Computed values

crystal	space group	functional	net magnetic moment μ [μB/atom]
NaLi₂Np₃S₆	C2/m	r²SCAN	1.00